We ran r2SCAN+rVV10 on Na₃N (space group R3̄m, No. 166) and found that its intermediate-to-minimum plasma frequency ratio is 18.7.
When Cs₃Cd₄As₄ (space group I4/mmm, No. 139) is calculated with DFT (r2SCAN), the intermediate-to-minimum plasma frequency ratio is 7.4.
We ran DFT (r2SCAN) on CsY₃Zn₄Te₂ (space group R3̄m, No. 166) and found that its intermediate-to-minimum plasma frequency ratio is 8.0.
When Sr₆Pd₃P₅ (space group Cm, No. 8) is calculated with DFT (r2SCAN), the intermediate-to-minimum plasma frequency ratio is 8.1.
We ran r2SCAN+rVV10 on Rb3Zr4Se8 (space group R3m) and found that its intermediate-to-minimum plasma frequency ratio is 11.5.
When Ba₂Ni₃P₃H (space group P4/mmm, No. 123) is calculated with DFT (r2SCAN), the intermediate-to-minimum plasma frequency ratio is 16.3.
When Na₆SnAs (space group P6̄m2, No. 187) is calculated with DFT (r2SCAN), the intermediate-to-minimum plasma frequency ratio is 7.3.
We ran DFT (r2SCAN) on BaLaNi₃As₃O (space group P4/nmm, No. 129) and found that its intermediate-to-minimum plasma frequency ratio is 12.4.
We ran r2SCAN+rVV10 on Sr₂Ga₂Se (space group R3̄m, No. 166) and found that its intermediate-to-minimum plasma frequency ratio is 7.0.
We ran DFT (r2SCAN) on MgHfBi (space group P4/nmm, No. 129) and found that its intermediate-to-minimum plasma frequency ratio is 14.9.
We ran DFT (PBEsol) on SrLaNi₃As₃O (space group P4/nmm, No. 129) and found that its intermediate-to-minimum plasma frequency ratio is 11.4.
When Ba₂PdBiS (space group P6₃/mmc, No. 194) is calculated with DFT (r2SCAN), the intermediate-to-minimum plasma frequency ratio is 12.6.